Simulation summary

We ran DFT (r2SCAN) on tetragonal Mg4Zn3O7 (I4/mmm) (-1.5% biaxial strain parallel to (001)) and found that its unit-cell edge length a is 2.945 Å, its lattice parameter c is 30.10 Å, its density is 5.156 g/cm³, its mean distance to the closest neighbouring atom is 2.083 Å, its shortest Zn–neighbor distance in the first coordination shell is 2.083 Å and its first-shell Zn bond distance (max.) is 2.216 Å.

When trigonal Pt2Se3Te (P3m1) (under 1 GPa pressure) is calculated with r2SCAN+D3(BJ), the unit-cell edge length a is 3.819 Å, the lattice parameter c is 10.04 Å, the density is 9.887 g/cm³, the mean distance to the closest neighbouring atom is 2.555 Å, the shortest Se–neighbor distance in the first coordination shell is 2.530 Å and the first-shell Se bond distance (max.) is 2.557 Å.